Simulation summary

compound & space group & system & method & refractive index at 589 nm with excitons & observed \\
\hline
orthorhombic perovskite LaGaO3 & - & - & HSE06+BSE & 2.167 & - \\
InB3N4 & No. 215 & +2% (111) biaxial strain & HSE06+BSE & 2.409 & - \\
Si3GeO8 & Pmmm & - & G0W0+BSE & 1.782 & - \\
In2GaAlO6 & No. 187 & at 5 gigapascals & HSE06+BSE & 1.962 & - \\
CsRbLu2O4 & No. 187 & - & HSE06+BSE & 2.080 & - \\
Sc2BaSnO6 & No. 146 & - & HSE06+BSE & 2.132 & - \\
In2Si2O7 & C2/m & +1% uniaxial strain along [001] & HSE06+BSE & 1.887 & - \\
monoclinic ZrO2 & - & - & HSE06+BSE & 2.314 & refractive index = 2.17 (baddeleyite, at 589 nm) \\
AlN & P42/mnm & -2% biaxial strain in the (110) plane & HSE06+BSE & 2.148 & unstrained AlN (phase not stated): refractive index = 2.2 (single crystal, approximate, nearly constant over 400-600 nm) \\
InGaAl2N4 & No. 121 & +2.4% (001) biaxial strain & G0W0+BSE & 2.379 & - \\
CaZnGa4O8 & No. 216 & - & HSE06+BSE & 1.996 & - \\
RbLaO2 & No. 160 & at the lattice parameters of CsLaO2 & HSE06+BSE & 2.011 & - \\
GeSi5N8 & No. 216 & at 4 gigapascals & G0W0+BSE & 2.268 & - \\
BiGaTeO6 & No. 149 & - & HSE06+BSE & 2.288 & - \\
Ba3LaY3O9 & R3 & - & HSE06+BSE & 2.073 & - \\
BeZn3Se4 & No. 215 & - & HSE06+BSE & 2.779 & - \\